Calculated properties

tetragonal rutile SnO$_2$; DFT (PBE) (remark: without LO-TO splitting); top zone-centre optical mode 706 1/cm [experiment: highest zone-centre phonon 776 cm⁻¹ (rutile, single crystal, B2g, Raman)]
rhombohedral Ni$_3$Co$_3$FeMn (R-3m, #166); MACE-MPA-0 (machine-learned potential) (remark: without LO-TO splitting); top zone-centre optical mode 281 1/cm